We ran r2SCAN meta-GGA on a substitutional phosphorus impurity at the oxygen site (P(O)) in wurtzite BeO (space group P6₃mc) (charge-neutral, 1 unpaired spin) and found that its phosphorus–beryllium distance for the 2 closest beryllium neighbors is 1.94 Å, its P–Be stretching force constant for the 2 nearest Be neighbors is 11.0 eV/Å², its d(P–Be) for the 3rd nearest Be atom is 1.95 Å, its P–Be bond-stretching force constant k (3rd closest Be atom) is 12.5 eV/Å², its interatomic distance r(P–Be) to the 4th closest Be atom is 2.04 Å and its bond-stretching force constant k between P and its 4th closest Be atom is 7.3 eV/Å².